According to ωB97M-V/SMD//B3LYP-D4, the aq. reaction producing SiF4 + NH3 from HF + SiF3(NH2) (undissociated molecules at 1 mol/L in pure water, no explicit solvent) (remark: checked against only a few measurements; the continuum hydrates HF too weakly) has a Gibbs energy of reaction at 25 °C of -42.9 kJ/mol and an electronic energy of reaction of -44.8 kJ/mol. At the PBE0-D3(BJ)/SMD//B3LYP-D4 level, the aq. reaction producing Si(OH)3(GeH3) + H2 from H2O + SiH(OH)2(GeH3) (undissociated molecules at 1 mol/L in pure water, no explicit solvent) (remark: checked against only a few measurements) shows a Gibbs energy of reaction at 25 °C of -83.0 kJ/mol. At the r²SCAN-D4/SMD//B3LYP-D4 level, the aq. reaction producing H2O + Ge(GeH3)3(OSiH2OH) from H2O2 + Ge(GeH3)3(SiH2OH) (undissociated molecules at 1 mol/L in pure water, no explicit solvent) (remark: checked against only a few measurements) shows a Gibbs energy of reaction at 25 °C of -431.0 kJ/mol. According to DLPNO-CCSD(T)/CBS//B3LYP-D4 plus ωB97M-V/SMD solvation, the aq. reaction producing HBr + Si(NH2)(SiH3)3 from NH3 + SiBr(SiH3)3 (undissociated molecules at 1 mol/L in pure water, no explicit solvent) (remark: checked against only a few measurements) has a Gibbs energy of reaction at 25 °C of 63.9 kJ/mol. According to PBE0-D3(BJ)/SMD//B3LYP-D4, the aqueous reaction H13FSi9 (SMILES F[Si]12[SiH2][SiH]3[SiH2][SiH]([SiH2][SiH]1[SiH2]3)[SiH2]2) + H2O2 → H13FOSi9 (SMILES F[Si]12O[SiH]3[SiH2][SiH]([SiH2][SiH]([SiH2]3)[SiH2]1)[SiH2]2) + H2O (undissociated molecules at 1 mol/L in pure water, no explicit solvent) (remark: checked against only a few measurements) has a Gibbs energy of reaction at 25 °C of -481.2 kJ/mol. At the ωB97M-V/C-PCM//B3LYP-D4 level, Si(CH3)3(OSiH3)(aq) + H2SO4(aq) → Si(CH3)3(OS(O)2(OH))(aq) + SiH3(OH)(aq) (undissociated molecules at 1 mol/L in pure water, no explicit solvent) (remark: checked against only a few measurements) shows a Gibbs energy of reaction at 25 °C of -0.6 kJ/mol. According to LC-ωPBE-D3(BJ)/SMD//B3LYP-D4, the aqueous-phase reaction between H2O and SiF3(OP(O)(OH)2) producing H3PO4 and SiF3(OH) (undissociated molecules at 1 mol/L in pure water, no explicit solvent) (remark: checked against only a few measurements) has a Gibbs energy of reaction at 25 °C of -23.0 kJ/mol. At the DLPNO-CCSD(T)/CBS//B3LYP-D4 plus ωB97M-V/SMD solvation level, the aq. reaction producing AsH3 + GaCl2(OH)(H2O) from H2O + GaCl2(AsH2)(H2O) (undissociated molecules at 1 mol/L in pure water, no explicit solvent) (remark: checked against only a few measurements) shows a Gibbs energy of reaction at 25 °C of 4.1 kJ/mol. According to PBE0-D3(BJ)/SMD//B3LYP-D4, the aqueous reaction H2O2 + H16Si10 (SMILES [SiH2]1[SiH]2[SiH2][SiH]3[SiH2][SiH]1[SiH2][SiH]([SiH2]2)[SiH2]3) → H2O + H16OSi10 (SMILES O1[SiH2][SiH]2[SiH2][SiH]3[SiH2][SiH]1[SiH2][SiH]([SiH2]2)[SiH2]3) (undissociated molecules at 1 mol/L in pure water, no explicit solvent) (remark: checked against only a few measurements) has a Gibbs energy of reaction at 25 °C of -438.4 kJ/mol. At the LC-ωPBE-D3(BJ)/SMD//B3LYP-D4 level, the aq. reaction producing HCl + SiH(OH)(SiH3)2 from HOCl + SiH2(SiH3)2 (undissociated molecules at 1 mol/L in pure water, no explicit solvent) (remark: checked against only a few measurements) shows a Gibbs energy of reaction at 25 °C of -318.6 kJ/mol. According to ωB97M-V/C-PCM//B3LYP-D4, the aq. reaction producing SiF3(OOH) + Si(OH)4 from H2O2 + Si(OH)3(OSiF3) (undissociated molecules at 1 mol/L in pure water, no explicit solvent) (remark: checked against only a few measurements) has a Gibbs energy of reaction at 25 °C of 40.9 kJ/mol. According to LC-ωPBE-D3(BJ)/SMD//B3LYP-D4, the aq. reaction producing H2O + Si(OH)(GeH3)3 from H2O2 + SiH(GeH3)3 (undissociated molecules at 1 mol/L in pure water, no explicit solvent) (remark: checked against only a few measurements) has a Gibbs energy of reaction at 25 °C of -397.0 kJ/mol.